Computed values

At the r2SCAN molecular dynamics level, one impact of a neutral 5 eV Cl atom on reconstructed adsorbate-free β-Si3N4(0001) (incident along the normal, aimed at a point 0.1 Å from the highest Si atom, on a line that passes 0.10 Å from Si 0.6 Å below the top and 1.66 Å from N at the top, slab at 0 K, depths below the host's highest atom, negative above it) (remark: one trajectory, not a mean) shows a kinetic energy of the projectile at t = 1.3 fs of 5.27 eV, a kinetic energy of the projectile at t = 13 fs of 5.47 eV, a kinetic energy of the projectile at t = 24.4 fs of 5.80 eV, a kinetic energy of the projectile at t = 36 fs of 3.72 eV, a kinetic energy of the projectile at t = 40.4 fs of 1.08 eV and a kinetic energy of the projectile at t = 76.9 fs of 0.25 eV.

At the r2SCAN molecular dynamics level, one impact of a neutral 25 eV C atom on bare Si(100), with buckled dimers (p(2×2)) (incident along the normal, on a line that passes 1.79 Å from Si at the top and 0.84 Å from Si 1.4 Å below the top, slab at 0 K, depths below the host's highest atom, negative above it) (remark: one trajectory, not a mean) shows a kinetic energy of the projectile at t = 18.4 fs of 15.45 eV, a kinetic energy of the projectile at t = 19 fs of 13.99 eV, a kinetic energy of the projectile at t = 39.3 fs of 8.52 eV, a kinetic energy of the projectile at t = 71.4 fs of 1.75 eV, a kinetic energy of the projectile at t = 163.8 fs of 0.70 eV and a kinetic energy of the projectile at t = 286.3 fs of 0.21 eV.